First-principles data

Within rev-vdW-DF2, Te substituting for Se (next to 3 Sn) in SnGeSe2 in Pmn21 (1 in 16) is found to have a calculated widest gap near the Fermi level of 0.423 eV and a calculated gap between filled and empty levels of 0.423 eV.

A P$_\text{Te}$ center (site 1 of 5) in a sheet of BiSb$_3$SeTe$_5$ (10% P-doped) was studied in PBE, where its calculated widest gap near the Fermi level equals 0.747 eV and its calculated gap between filled and empty levels equals 0.000 eV.

Within r2SCAN, the (11$\bar{2}$0) facet of ordered Sc$_{0.5}$In$_{0.5}$N in R$\bar{3}$m (4.9 Å thick film) is found to have a work function of 4.2 eV.

The (110) facet of thortveitite-type magnesium pyroarsenate (5.2 Å thick film) was studied in MACE-MPA-0 (machine-learned potential), where its surface energy equals 0.6 J/m².

Pd$_5$Ni in P$\bar{3}$m1 was studied in PBE, where its net moment equals 0.4 μB per atom.

The (110) facet of B1 barium oxide (11.7 Å thick film) was studied in PBEsol, where its distance between the film's outermost nuclei equals 9.767 Å and its shortest distance between two atoms equals 2.508 Å.

An isolated sheet of CdI2-type platinum dioxide (3L) was studied in WC, where its ionization potential equals 7.1 eV.

Within PBE, the (0001) surface of Sr3GaN3 in P63/m (10.7 Å film) is found to have an electron affinity of 2.6 eV.

Within LDA, a neutral v$_\text{N}$ center in Cu$_2$NI in I$\bar{4}$m2 (supercell of 36 atoms) is found to have a density of states within about 0.4 eV of the Fermi level of 0.641 states/eV per atom.

SrCaNbTiO$_6$ in Pmmm was studied in SevenNet-l3i5 (machine-learned potential), where its energy of formation equals -2.9 eV per atom.

A neutral v$_\text{Sn}$ center (site 1 of 2) in ordered Sn$_{0.25}$Si$_{0.25}$Ge$_{0.5}$ in R3m (supercell of 32 atoms) was studied in LDA, where its density of states within about 0.4 eV of the Fermi level equals 0.238 states/eV per atom.

Within LDA, a Hg$_\text{Ga}$ center (4-fold site) in K$_2$Ga$_3$ in I4/mmm (16.7% Hg-doped) is found to have a lattice constant a of 6.067 Å, a lattice constant c of 14.15 Å, a mean distance from the doped site to its 4 nearest neighbours of 2.802 Å and a change in volume per atom of 2.656 %.

Within PBE+D4, an isolated sheet of beta-gallium selenide (2L) is found to have an electron affinity of 3.9 eV. As measured, GaSe (phase not stated) has an electron affinity of 3.35 eV.

Within r²SCAN+rVV10, a Ga$_\text{Si}$ center in ThRh$_2$Si$_2$ in I4/mmm (sublattice concentration 1/10) is found to have a density of states within about 0.4 eV of the Fermi level of 0.497 states/eV per atom.

An In$_\text{Ga}$ center (site 4 of 4) in Ga$_4$Al$_2$PAs$_5$ in P3m1 (sublattice concentration 1/12) was studied in PBEsol, where its lattice constant a equals 3.984 Å, its lattice constant c equals 19.72 Å, its mean distance from the doped site to its 4 nearest neighbours equals 2.593 Å and its change in volume per atom equals 1.257 %.

Within PBE, the (110) facet of rock-salt zirconium nitride (6.5 Å thick film) is found to have a work function of 3.0 eV. As measured, ZrN (Fm-3m) has a work function of 3.9 eV.

The (11-20) surface of WC-type NbN in P-6m2 (5.8 Å film) was studied in PW91, where its density of states within about 0.2 eV of the Fermi level equals 0.578 states/eV per atom.

Within PBE, HfZrNb$_2$O$_8$ in I$\bar{4}$2m (remark: doubtful: it includes the strain energy of another functional's geometry) is found to have an energy of formation of -2.8 eV per atom.

Within MACE-MPA-0 (machine-learned potential), a neutral Sc vacancy (site 1 of 3) in YSc3AlN5 in Cm (50-atom cell, from the pure elements) is found to have a defect formation energy of 6.9 eV.

Within PBE, an Ag$_\text{Au}$ center in gold (Au) in Cmcm (12.5% Ag-doped, under +0.8% (11$\bar{2}$0) epitaxial strain) (remark: doubtful) is found to have a density of states within about 0.4 eV of the Fermi level of 0.296 states/eV per atom.

The (001) facet of sodium sulfide (Na$_2$S) in Pnma (16.6 Å thick film) was studied in PBE+D4, where its electron affinity equals 2.0 eV.

The (11$\bar{2}$0) facet of In$_3$NP$_2$ in P3m1 (7.9 Å thick film) was studied in r2SCAN, where its mean distance to the nearest neighbour equals 2.318 Å, its distance between the film's outermost nuclei equals 6.867 Å and its shortest distance between two atoms equals 2.075 Å.

Within PBE, the (11$\bar{2}$0) facet of Pd$_2$BiSb in P$\bar{6}$m2 (4.2 Å thick film) is found to have a mean distance to the nearest neighbour of 2.656 Å, a distance between the film's outermost nuclei of 2.823 Å and a shortest distance between two atoms of 2.632 Å.

FeNiB2 in Amm2 was studied in PET-OMat-S (machine-learned potential), where its volume equals 8 Å³ per atom.